Computed values

With PBEsol, we obtain for gold incorporated on the nickel sublattice in Ru2Ni (Cmcm) (substitution level 1/12) a substitution energy E_sub of 1.30 eV. With LDA, we obtain for lead incorporated on the tin sublattice in ordered Sn0.2Si0.8 (Imm2) (substitution level 1/10) (remark: doubtful: it includes the strain energy of another functional's geometry) a substitution energy E_sub of 0.79 eV. Calculations on selenium incorporated on the tellurium sublattice in K2HgTe2 (Ibam) (substitution level 1/12) with optPBE-vdW (remark: doubtful: it includes the strain energy of another functional's geometry) yield a substitution energy E_sub of -0.18 eV. Calculations on vanadium incorporated on the titanium sublattice in TiMo3Si2C6 (P3m1) (substitution level 1/4) with HSE06 yield a substitution energy E_sub of 0.44 eV.